Simulation summary

[TASK on r2SCAN+rVV10 geometries] 2H-WSe2:Os (P63/mmc, [Os] = 6.7×10²⁰ cm⁻³, 4.17% of W sites), bulk vdW solid, neutral dopant array, undoped-host lattice parameters from r2SCAN+rVV10, site point group mm2, SOC off (remark: not checked against measurements): EV(doped) − EV(undoped) with the host cores aligned = -0.088 eV, fraction of spectral weight preserved at the valence band edge = 87 %, Os character at the top of the valence band = 4.7 %, change in CBM energy due to doping, with the host atom cores as reference = 0.008 eV, remaining spectral weight at the bottom of the conduction band = 75 %, projection of the CBM state onto Os = 2.9 %
[TASK on r2SCAN+rVV10 geometries] 2H-MoTe2 (P63/mmc) with Br on 1.56% of the Te sites (4.1×10²⁰ cm⁻³), bulk layered crystal, periodic array of neutral dopants, at the undoped r2SCAN+rVV10 lattice, site symmetry 3m, no spin-orbit coupling (remark: not checked against measurements; another form is close in energy, and other methods may prefer it): EV(doped) − EV(undoped) with the host cores aligned = -0.013 eV, fraction of spectral weight preserved at the valence band edge = 99 %, Br character at the top of the valence band = 0.1 %, exchange splitting of the valence band maximum (minority minus majority spin) = 0.027 eV
[HSE06 on r2SCAN+rVV10 geometries] 2H-WSe2:Si (P63/mmc, [Si] = 6.7×10²⁰ cm⁻³, 2.08% of Se sites), layered crystal in bulk form, neutral dopant superlattice, r2SCAN+rVV10 cell parameters of the undoped host, SOC excluded (remark: not checked against measurements): EV(doped) − EV(undoped) with the host cores aligned = -0.066 eV, fraction of spectral weight preserved at the valence band edge = 90 %, Si character at the top of the valence band = 1.2 %, change in CBM energy due to doping, with the host atom cores as reference = 0.017 eV, remaining spectral weight at the bottom of the conduction band = 96 %, projection of the CBM state onto Si = 0.2 %
[HSE06 on r2SCAN geometries] Zn2SnO4 (P4122) with 3.12% of the O sites occupied by H (1.5×10²¹ cm⁻³), ordered neutral dopant array, site next to 3 zinc and 1 tin atoms, undoped r2SCAN cell, site symmetry 1, no spin-orbit coupling (remark: not checked against measurements): EV(doped) − EV(undoped) with the host cores aligned = -0.033 eV, fraction of spectral weight preserved at the valence band edge = 88 %, H character at the top of the valence band = 0.1 %, change in CBM energy due to doping, with the host atom cores as reference = 0.112 eV, remaining spectral weight at the bottom of the conduction band = 93 %, projection of the CBM state onto H = 2.6 %
[TASK on r2SCAN geometries] InP (F-43m) with Cl on 3.12% of the P sites (6.1×10²⁰ cm⁻³), periodic array of neutral dopants, at the undoped r2SCAN+rVV10 lattice, site symmetry m, no spin-orbit coupling (remark: not checked against measurements; the host is distorted throughout the cell): EV(doped) − EV(undoped) with the host cores aligned = -0.020 eV, fraction of spectral weight preserved at the valence band edge = 79 %, Cl character at the top of the valence band = 1.5 %, change in CBM energy due to doping, with the host atom cores as reference = 0.047 eV, remaining spectral weight at the bottom of the conduction band = 80 %, projection of the CBM state onto Cl = 0.1 %
[r2SCAN meta-GGA] Si-substituted GaSb (F-43m, 3.12% Si occupancy on the Ga site, 5.5×10²⁰ cm⁻³), neutral dopants in a periodic supercell, lattice constants fixed at the undoped r2SCAN+rVV10 values, without SOC (remark: not checked against measurements): EV(doped) − EV(undoped) with the host cores aligned = -0.051 eV, fraction of spectral weight preserved at the valence band edge = 99 %, Si character at the top of the valence band = 0.3 %, change in CBM energy due to doping, with the host atom cores as reference = -0.081 eV, remaining spectral weight at the bottom of the conduction band = 98 %, projection of the CBM state onto Si = 4.7 %
[TASK on r2SCAN geometries] β polymorph of Ga2O3 (C2/m) with 6.3×10²⁰ boron atoms per cm³ in place of 1.67% of its gallium atoms, periodically repeated neutral dopants, site with 4 O neighbors and point symmetry m, r2SCAN lattice constants of the pristine host, no SOC (remark: not checked against measurements; another form is close in energy, and other methods may prefer it): EV(doped) − EV(undoped) with the host cores aligned = 0.000 eV, fraction of spectral weight preserved at the valence band edge = 91 %, B character at the top of the valence band = 0.0 %, change in CBM energy due to doping, with the host atom cores as reference = 0.018 eV, remaining spectral weight at the bottom of the conduction band = 99 %, projection of the CBM state onto B = 0.2 %
[LAK on r2SCAN geometries] heavily Lu-doped ZnO (P6₃mc) at a doping level of 5.9×10²⁰ cm⁻³ (1.39% of Zn replaced), neutral dopants in a periodic supercell, undoped r2SCAN lattice parameters, without SOC (remark: not checked against measurements): EV(doped) − EV(undoped) with the host cores aligned = -0.019 eV, fraction of spectral weight preserved at the valence band edge = 96 %, Lu character at the top of the valence band = 0.1 %, change in CBM energy due to doping, with the host atom cores as reference = 0.003 eV, remaining spectral weight at the bottom of the conduction band = 99 %, projection of the CBM state onto Lu = 1.1 %